| Compound | Space group | Case | Functional | Remark | Isotropic ²⁷Al hyperfine coupling a [MHz] | Axial ²⁷Al hyperfine coupling b (A∥ = a + 2b) [MHz] |
|---|---|---|---|---|---|---|
| wurtzite AlN | P63mc | C on N's site next to Zr on Al's site, charge +1, spin 1/2, about C3v symmetry, nucleus: Al with 4 N at 1.88 to 1.96 Å, 7.04 Å from the atom with the most spin | r2SCAN on HSE06 geometries | the isotropic part lacks core polarization | 1.06 | 0.45 |